Calculated properties

DFT (r2SCAN) predicts that fluorite-type CoSi2 has a second-largest principal plasma energy ħω_p as a fraction of the largest of 1, a flat-surface solar absorptance of 42 %, a light transmittance τv of a layer of thickness 10 nm under daylight illumination of 60 %, a plasmonic FOM (−Re ε/Im ε) at 633 nm of 0.00, a 633 nm reflectivity of 24 % and an absolute reflectance anisotropy between polarizations at 633 nm of 0 points.

r2SCAN+U gives lithium palladium chromium oxide (LiPdCrO4) (space group #74) a bulk modulus of 130 GPa.

DFT (r2SCAN) predicts that the (010) surface of SiPO3N (space group P1) (remark: may be polar) has a surface formation energy of 1.76 J/m².

DFT (r2SCAN) gives the (1 0 2) surface of zinc gallium tin phosphide (ZnGa2SnP4) (space group #121) a VBM depth below vacuum of 5.44 eV.

DFT (r2SCAN) predicts that As3B4CuS2 (space group #119) has an atomic volume of 14.0 Å^3/atom.

DFT (PBEsol) predicts that gamma-Bi2MoO6 has a bulk modulus of 47 GPa.

DFT (r2SCAN) predicts that the Ti-Nb-Al compound TiNb2Al (space group #40) (remark: the magnetic order is undecided) has a largest local moment of 0.22 Bohr magnetons, a μ_0M_s of 0.08 T, a Fermi-level spin polarization magnitude of 1 % and an energy change from FM to the most stable non-FM ordering of 0.2 meV per magnetic atom.

DFT (r2SCAN) gives L21 InPd2Zr a mass per unit volume of 9.76 g/cm3, an energy above the convex hull of competing phases of -28 meV/atom, an atomization energy per atom of 4.82 eV per atom and a N(EF) of 0.65 per eV per atom.